Computed values

one In atom on free-standing monolayer 1H-MoS2 with one S vacancy in the upper face, at 2% biaxial tension, where it lands from below
functional: r2SCAN+rVV10
Bader charge of In: 0.73 e
Hirshfeld moment of In: 0.00 μB
net spin moment: 1 μB
shortest In-S distance: 2.84 Å

zinc-blende InP (F-43m), P on In's site next to P on In's site, charge 0
functional: DFT-r2SCAN
Bader charge of In (one atom 4.8 Å from the defect's centre): 0.84 e
Bader charge of P (one atom 5.0 Å from the defect's centre): -0.60 e
Bader charge of P (one atom 5.4 Å from the defect's centre): -0.81 e

bare α-Al2O3 (0001) substrate, In atom (bonded to 3 Cl, and to 3 O of the surface) of intact adsorbed InCl3, coverage 0.73 × 10¹⁴ cm⁻²
functional: r2SCAN on r2SCAN+rVV10 geometries
Bader charge of In (ground state): 1.83 e
Bader charge of In (with the core hole, counting its charge): 2.20 e
adsorbate's gain of Bader electrons with the core hole (which overstates the charge transfer): 0.31

pristine bixbyite-type In2O3(111), surface In atom (bonded to 5 O, and to F of the adsorbate; 0.9 Å below the adsorbate-free surface's top heavy atom) beside reacted WF6 (split into F5W (on In and O) and F (on In)), coverage 0.56 × 10¹⁴ cm⁻²
functional: r2SCAN on r2SCAN+rVV10 geometries
remark: other products may be lower
Bader charge of In (ground state): 1.95 e
Bader charge of In (with the core hole, counting its charge): 2.40 e